Crystal & Space group & System & Functional & Energy of the first O K-edge peak below the conduction band minimum (BSE) [eV] & X-ray linear dichroism (XLD) at the oxygen K edge [Mb] \\
\hline
nitrosonium hexafluoroarsenate & Pa-3, #205 & element: O & BSE on r²SCAN & 8.4 & 0.00 \\